DFT results

With r2SCAN meta-GGA, we obtain for Fe3In in Pm-3n a volume of 14 Å³/atom.